Calculated properties

rev-vdW-DF2 run on Si(110) with adsorbed H covering the rest of the surface, band of the bend of SiH bonded to Ge and two Si (2 modes per cell) at the reacting site after the step SiH2Cl* → SiH* + HCl(g) (at two bonded surface atoms (Ge-SiH2Cl and Ge-H)), simulation cell of 1.3 nm² (remark: not checked against measurements; the product may have lower forms) finished: infrared band strength per cell for out-of-plane polarisation = 1.8 km/mol
DFT-PBEsol run on amorphous SiO2 with 4.1 OH per nm², band of the Si-O stretch of OH bonded to Si (mixed with the motion of the slab's own bonds; Si-O stretch of O bonded to Hf and Si; one mode per cell) at the reacting site before the step O-H* + (O)2HfCl2* → (O)3HfCl* + HCl (earlier: HfCl4 binds at O-H and loses Cl as HCl, then the grafted group loses Cl as HCl to another O-H), 1.5 nm² cell (remark: not checked against measurements; one small patch, and a learned potential made the glass) finished: infrared band strength per cell for out-of-plane polarisation = 2.0 km/mol